Ta2O5 (No. 65) by r2SCAN+rVV10 → wavenumber of the softest optical phonon -30 cm⁻¹, frequency of the highest optical mode at the Γ point (LO–TO splitting included) 1016 cm⁻¹
Na2GeTeO6 (No. 146) by r²SCAN → r2SCAN-calculated ε_inf 3.03
NaCa2AgSb2 (No. 31) by HSE06 → computed VBM–CBM gap 1.04 eV
NaZr3N4 (Pm-3m) by a learned potential, Reuss's bound at 300 K, on a structure that the potential relaxed and DFT didn't → MLFF Reuss bound on the bulk modulus at T = 300 K 228.9 GPa
La3PbN (No. 221) by isotropic Eliashberg theory in r2SCAN → isotropic Eliashberg Tc (r2SCAN) 2.1 K
Cu2IBr (No. 62) by r2SCAN+D4, averaged at 300 K → mean hole effective mass mh* 2.09 m₀
LiCrF4 (No. 65) by harmonic phonons (r2SCAN+U, with PBEsol+U's Born charges) → minimum Γ-point optical phonon frequency using r2SCAN with a Hubbard U correction (imaginary modes negative) 70 cm⁻¹, max. phonon frequency at q = 0 (r2SCAN+U, without NAC) 568 cm⁻¹, wavenumber of the softest cell-doubling mode from r²SCAN+U (negative when imaginary) 77 cm⁻¹, largest imaginary phonon frequency (r2SCAN+U, reported as negative, 0 if none) 0 cm⁻¹, highest r2SCAN+U phonon frequency 698 cm⁻¹, centroid of the r2SCAN+U phonon DOS 330 cm⁻¹
LiZnI5 (No. 1) by r²SCAN → E_form -0.67 eV atom⁻¹